With PBEsol, we obtain for KLaHf2O6 in Amm2 (at 4 GPa) a longest distance from O to its first shell of neighbours of 2.070 Å and a change in volume of -2.352 %.

With PBE, we obtain for Sr$_2$PdO$_3$ in Immm, orthorhombic (biaxially strained by +0.75% in the (100) plane) a longest distance from O to its first shell of neighbours of 2.074 Å and a strain normal to the (100) plane of -0.470 %.

Calculations on Pb2InVO6 in Pmm2 with rev-vdW-DF2 yield a longest distance from O to its first shell of neighbours of 2.352 Å.

Calculations on ordered Mg$_{0.25}$Zn$_{0.75}$O in Pm, monoclinic (8 GPa) with PBE yield a longest distance from O to its first shell of neighbours of 1.984 Å and a change in volume of -5.479 %.

Calculations on SiTeO$_4$ in Cmmm, orthorhombic with PBE yield a longest distance from O to its first shell of neighbours of 1.885 Å.

With r2SCAN, we obtain for calcium magnesium disilicate diopside (biaxially strained by +2% in the (001) plane) a longest distance from O to its first shell of neighbours of 1.686 Å and a strain normal to the (001) plane of -0.748 %.

With LDA, we obtain for LaYO3 in Cm (+2% biaxial strain in the (001) plane) a longest distance from O to its first shell of neighbours of 2.637 Å and a strain normal to the (001) plane of -1.593 %.

Calculations on TaNbO$_5$ in Pmn2$_1$, orthorhombic ([001] axis strained uniaxially by +3%) with PBE yield a longest distance from O to its first shell of neighbours of 2.331 Å and a mean transverse strain of -0.991 %.

Calculations on SrHfO$_3$ (strontium hafnium oxide) in Cmcm, orthorhombic ([100] axis strained uniaxially by -0.5%) with PBE yield a longest distance from O to its first shell of neighbours of 2.089 Å and a mean transverse strain of 0.091 %.

Calculations on monoclinic AuAlSb₄O₁₂ in P2/m, monoclinic (+0.8% biaxial strain in the (010) plane) with PBE yield a longest distance from O to its first shell of neighbours of 2.275 Å and a strain normal to the (010) plane of -0.720 %.

With PBEsol, we obtain for SnSi$_2$O$_6$ in C2, monoclinic ([100] axis strained uniaxially by -1.5%) a longest distance from O to its first shell of neighbours of 1.636 Å and a mean transverse strain of 0.397 %.

With PBEsol, we obtain for Y$_2$TaNbO$_8$ in C2, monoclinic ([001] axis strained uniaxially by +1.5%) a longest distance from O to its first shell of neighbours of 1.938 Å and a mean transverse strain of -0.437 %.

Calculations on Na$_2$LiCo$_3$O$_6$ in C2/m, monoclinic (biaxially strained by +3% in the (001) plane) with PBE yield a longest distance from O to its first shell of neighbours of 1.997 Å and a strain normal to the (001) plane of -2.562 %.

With PBE, we obtain for LiV$_2$O$_4$ in P2$_1$/m, monoclinic ([001] axis strained uniaxially by -1.5%) a longest distance from O to its first shell of neighbours of 2.163 Å.

With r2SCAN, we obtain for FeOF (iron(III) oxyfluoride) in Pmn2$_1$, orthorhombic (biaxially strained by -3.6% in the (001) plane) a longest distance from O to its first shell of neighbours of 1.891 Å and a strain normal to the (001) plane of 4.535 %.

Calculations on ordered Ge$_{0.75}$Si$_{0.25}$O$_2$ in P2/m, monoclinic (biaxially strained by +2.4% in the (010) plane) with PBEsol yield a longest distance from O to its first shell of neighbours of 1.991 Å and a strain normal to the (010) plane of -1.323 %.

With rev-vdW-DF2, we obtain for SnMgO$_2$ in Imma, orthorhombic (biaxially strained by +2% in the (001) plane) a longest distance from O to its first shell of neighbours of 2.251 Å and a strain normal to the (001) plane of -2.583 %.

With r2SCAN, we obtain for kappa-aluminium oxide (biaxially strained by -1% in the (001) plane) a longest distance from O to its first shell of neighbours of 2.242 Å and a strain normal to the (001) plane of 0.679 %.

Calculations on SnWO$_5$ in Pm, monoclinic (16 GPa) with PBE yield a longest distance from O to its first shell of neighbours of 2.113 Å and a change in volume of -12.60 %.

With PBEsol, we obtain for ordered Ga$_{1.5}$Al$_{0.5}$O$_3$ in Cm, monoclinic (biaxially strained by -1% in the (010) plane) a longest distance from O to its first shell of neighbours of 2.064 Å and a strain normal to the (010) plane of 0.576 %.

With PBE, we obtain for CdZn$_5$O$_6$ in Cm, monoclinic ([100] axis strained uniaxially by +1%) a longest distance from O to its first shell of neighbours of 2.212 Å and a mean transverse strain of -0.362 %.

With PBE, we obtain for Ga$_4$SnO$_8$ in C2/m, monoclinic (biaxially strained by +4.5% in the (100) plane) a longest distance from O to its first shell of neighbours of 2.180 Å and a strain normal to the (100) plane of -5.203 %.

Calculations on bronze-phase titania ([010] axis strained uniaxially by +2.4%) with PBE yield a longest distance from O to its first shell of neighbours of 2.144 Å and a mean transverse strain of -0.706 %.

With PBE, we obtain for α-CdSO4 in Pmn21 (+1.5% biaxial strain in the (001) plane) a longest distance from O to its first shell of neighbours of 1.513 Å and a strain normal to the (001) plane of -1.359 %.

With PBEsol, we obtain for perovskite TiFeO3 in Pnma (-1% biaxial strain in the (100) plane) (remark: not the ground state) a longest distance from O to its first shell of neighbours of 2.064 Å and a strain normal to the (100) plane of 0.971 %.

Calculations on Cd$_3$Se$_3$O$_{10}$ in P2$_1$, monoclinic (biaxially strained by -3% in the (010) plane) with PBEsol yield a longest distance from O to its first shell of neighbours of 1.763 Å and a strain normal to the (010) plane of 2.356 %.

With PBE, we obtain for BaLaGaO$_4$ in I4mm, tetragonal ([001] axis strained uniaxially by -1.5%) (remark: doubtful) a longest distance from O to its first shell of neighbours of 2.421 Å.

With PBE, we obtain for InGaO$_3$ in Cm, monoclinic ([010] axis strained uniaxially by +2%) a longest distance from O to its first shell of neighbours of 2.249 Å and a mean transverse strain of -0.550 %.

With r2SCAN, we obtain for ScGa$_3$O$_6$ in Cm, monoclinic (biaxially strained by +1% in the (001) plane) a longest distance from O to its first shell of neighbours of 2.065 Å and a strain normal to the (001) plane of -0.755 %.

With PBEsol, we obtain for SrCaRu$_2$O$_6$ in Amm2, orthorhombic ([001] axis strained uniaxially by -0.8%) a longest distance from O to its first shell of neighbours of 2.026 Å and a mean transverse strain of 0.213 %.

With PBE, we obtain for TiSi2O6 in C2 (-0.75% biaxial strain in the (001) plane) a longest distance from O to its first shell of neighbours of 1.817 Å and a strain normal to the (001) plane of 0.178 %.

Calculations on ordered Mg$_{0.5}$Zn$_{0.5}$O in C2/m, monoclinic ([100] axis strained uniaxially by -2.4%) with PBEsol yield a longest distance from O to its first shell of neighbours of 2.153 Å and a mean transverse strain of 0.612 %.